First-principles data

## RaPd2P2 in P4/mmm, #123
linear response in PBEsol results
EPC constant λ: 0.33